Computed values

Task: estimate the r2SCAN+rVV10 result for bismuth diselenide (C2/m, No. 12).
Answer: mean onsite force constant of the bismuth atoms 88 N/m and mean onsite force constant of the selenium atoms 94 N/m

Task: estimate the r2SCAN meta-GGA result for Co₂₁V₂B₆ (Fm-3m, No. 225).
Answer: mean onsite force constant of the vanadium atoms 144 N/m, mean onsite force constant of the cobalt atoms 202 N/m and mean onsite force constant of the boron atoms 184 N/m

Q: What does r2SCAN+rVV10 give for nickel gallium sulfide (P-3m1, No. 164)?
A: The mean onsite force constant of the nickel atoms is 116 N/m, the mean onsite force constant of the gallium atoms is 186 N/m and the mean onsite force constant of the sulfur atoms is 157 N/m.

Q: What does r2SCAN meta-GGA give for Ba₄OF₆ (P6₃mc, No. 186)?
A: The mean onsite force constant of the barium atoms is 116 N/m, the mean onsite force constant of the oxygen atoms is 138 N/m and the mean onsite force constant of the fluorine atoms is 44 N/m.